Simulation summary

Formula & Symmetry & Case & Theory & Remark & Result \\
\hline
aqueous ligand substitution [VO(OH)$_3$] + C$_6$H$_8$O$_7$ → [VO(C$_6$H$_6$O$_7$)(OH)(H$_2$O)] + H$_2$O & - & ligand, in any protonation state: citrate & r2SCAN-D4/SMD//B3LYP-D4 with 12 explicit outer waters & not checked against measurements, and ωB97M-V/SMD's mean absolute error on binding constants is 2.5 log units & log10 of the equilibrium constant at 25 °C 4.0 \\
gas-phase protolysis TaH3Cp2 + HCOOH → TaH3(HCOO)Cp + CpH & - & - & ωB97M-V//ωB97X-D3(BJ) & - & Eckart tunneling factor at the highest transition state (100 °C) 2.2; Eckart tunneling factor at the highest transition state (200 °C) 1.6; Eckart tunneling factor at the highest transition state (300 °C) 1.4; Eckart tunneling factor at the highest transition state (400 °C) 1.3 \\
(Sr, Si)-codoped w-GaN with Sr on 8.33% and Si on 8.33% of cation sites & - & stress-free, single Ga$_{40}$Sr$_4$Si$_4$N$_{48}$ special quasirandom structure, lowest-barrier path found without constraints for polarization reversal in 48 formula units & HSE06 on r2SCAN+rVV10 geometries & - & computed band gap (at the transition state) 2.54 eV \\
aqueous conversion of [Hf(H3SiO4)2(OH)4]²⁻ (octahedral, singlet, ligand bound by 2 O, protonated at O ×6) to [Hf(H2SiO4)(H3SiO4)(OH)3]²⁻ (octahedral, singlet, ligand bound by 3 O, protonated at O ×5) & - & balanced by liquid water; ligand, in any protonation state: silicate & LC-ωPBE-D3(BJ)/SMD//B3LYP-D4 with no outer waters & not checked against measurements & standard Gibbs energy change at 25 °C 14.3 kJ/mol \\
a-In–Ga–Zn–O with cation ratio In:Ga:Zn = 3:1:1 & - & In atom (bonded to 6 O at 2.12 to 2.31 Å), pristine structure from quench run 5 & HSE06 on r2SCAN geometries & such values missed their lab check, which had only other elements; a learned potential made the glass & quadrupole coupling C_Q of ¹¹⁵In 181 MHz \\
hexagonal BN & - & Si$_{\mathrm{B}}$-Va$_{\mathrm{B}}$, at the measured lattice, charge -2, atom: N with 2 B at 1.42 to 1.59 Å and 1 Si at 1.64 Å, part of the defect & PBEsol ΔSCF on r2SCAN geometries & such values missed their lab check & core-level N 1s binding-energy shift (relative to the perfect crystal) -2.63 eV \\
V_O defect in the interface region of Si$_4$O$_5$N$_2$ on Si(001) & - & 0.6 Å into the a-Si$_4$O$_5$N$_2$ from interface 1 & r2SCAN meta-GGA & one site in one model; shallow levels aren't counted & stable charge across the gap of Si 0.00 e \\
aqueous [Fe(C2H7O7P2)(H2O)5]⁺ & - & octahedral, quintet, ligand bound by 1 phosphoryl O, protonated at alcohol O and phosphoryl O ×3; ligand, in any protonation state: 1-hydroxyethane-1,1-diphosphonate & ωB97M-V/SMD//B3LYP-D4 with 12 explicit outer waters & - & total intrinsic atomic orbital charge on the outer waters 0.48 e \\
α-quartz SiO$_2$(10$\bar{1}$0) with a vicinal silanol density of 7.6 nm⁻² & - & etch step (*O)SiF3 + HCl(g) → *OH + SiClF3(g) (HCl breaking the last Si-O back bond; once the site has reacted with 2 HF), in-plane cell area of 1.31 nm² & HSE06-D3(BJ)//r2SCAN+rVV10 with a ωB97M-V cluster correction & not checked against measurements & adsorption energy before reaction (negative if bound) -0.39 eV; reaction energy (from the separated reactants to the separated products) 0.33 eV; reaction energy (from the separated reactants to the adsorbed products, before desorption) 0.02 eV; desorption energy of the gaseous product 0.31 eV \\
Al$_2$Sc & Fd$\bar{3}$m & unsupported (110) film with a thickness of 1.69 nm, made, 13-atomic-layer slab, Al termination on both surfaces, 300 K, current ∥ [1$\bar{1}$0] & r2SCAN meta-GGA & not checked against measurements & ballistic conductance per width 9.29 G₀/nm; ballistic conductance per cross-sectional area 0.425 ×10¹⁵ S/m²; ratio to the bulk's ballistic conductance per area 0.782; ratio to the bulk's conductivity (at the same constant relaxation time) 0.627 \\
CZr & Fm$\bar{3}$m & Rh solute, chemical potentials bounded by the elemental phases or spontaneous vacancy formation, competing compounds not considered & r2SCAN meta-GGA & not checked against measurements & equilibrium activation energy of diffusion as an interstitial, from its most stable site (Zr-rich) 4.56 eV; equilibrium activation energy of diffusion as an interstitial, from its most stable site (C-rich) 5.24 eV \\
cubic In$_2$O$_3$ & - & Si$_{\mathrm{In}}$-Zn$_{\mathrm{In}}$, charge +1, spin 1/2, on the In site with 6 O at a mean 2.19 Å and the In site with 6 O at a mean 2.19 Å, about C1 symmetry, nucleus: In with 6 O at 2.10 to 2.29 Å, 2.2 Å from the atom with the most spin & PBEsol on HSE06 geometries & a lower, rearranged state exists & quadrupole coupling eQVzz/h of ¹¹⁵In 125 MHz; net spin on the atom (in its Voronoi cell) -0.002 electrons \\
a free-standing (112) film of 8 cation layers cut from tetragonal (P42/nmc) Hf0.5Zr0.5O2 & - & indexed on a 3.6 × 3.6 × 5.2 Å cell, Hf and Zr in alternate planes, with 2 × (O replaced by 2 F) on each face per 37 Å² cell & r2SCAN+rVV10 & not checked against measurements; it may have no barrier to the lower form; only metastable & surface energy (mean of both faces, relative to the crystal and free HF and H2O at 0 K) -0.47 J/m2; energy relative to the bulk monoclinic (P21/c) phase and free HF and H2O at 0 K -40.3 meV per cation; energy above the lowest structure found for this film 20 meV per cation; magnitude of the difference between its faces' vacuum levels 0.01 eV \\
Ge & Fd$\bar{3}$m & gold impurity on a germanium site at a pure-edge Lomer dislocation, Burgers vector 1/2⟨110⟩, line along ⟨110⟩, glide plane (001), core structure: 5/7 ring, one defect per 16.1 Å of line & dielectric-dependent r2SCAN hybrid on r2SCAN geometries & the same calculation in r2SCAN missed its lab check in Si; may be much too strong, as the cell's other dislocations add to the shear; an electronic state is unsure; the crystal between the cell's cores is strongly sheared & binding energy to the dislocation (positive if they attract, Fermi level 12% of the way up the gap, charge -1 at the core and +1 in the bulk) 0.84 eV \\
oxygen vacancy (V_O) in the vicinity of the β-Ga$_2$O$_3$($\bar{2}$01)/amorphous Al$_2$O$_3$ interface & - & 0.8 Å into the β-Ga2O3 from interface 2, total charge +1, reaction: H in the O vacancy → the vacancy + H on a nearby anion & r2SCAN meta-GGA & one path at one site in one model; only H's modes are counted; not checked against measurements & zero-point correction to the forward barrier (with hydrogen) -0.042 eV; zero-point correction to the forward barrier (with deuterium) -0.030 eV; zero-point correction to the reverse barrier (with hydrogen) -0.148 eV; zero-point correction to the reverse barrier (with deuterium) -0.104 eV; zero-point correction to the reaction energy (with hydrogen) 0.105 eV; zero-point correction to the reaction energy (with deuterium) 0.074 eV \\
free-standing α-Ga$_2$O$_3$ in the corundum structure (R$\bar{3}$c, (10$\bar{1}$0) slab, thickness = 10 cation layers) & - & top and bottom surfaces each with 3 H$_2$O added per 67 Å², Miller indices of the 5.0 × 5.0 × 13.4 Å cell & r2SCAN+rVV10 & not checked against measurements & surface stress along the cell's 4.99 Å edge (positive if tensile) 0.59 N/m; surface stress perpendicular to the cell's 4.99 Å edge (positive if tensile) 0.82 N/m; magnitude of the shear surface stress along the cell's 4.99 Å edge 0.38 N/m \\